Calculated properties

TiNi2 (Immm), on the lattice of VNi2; AM05; density of electronic states g(E) within roughly 0.2 eV on either side of the Fermi level 0.725 states/eV per atom; average electron speed at the Fermi level 3.640 10⁵ m/s
Au2Cu3NiGa2 (Amm2), on the lattice of Au2Cu3NiSn2; MS-PBEl; density of electronic states g(E) within roughly 0.2 eV on either side of the Fermi level 0.426 states/eV per atom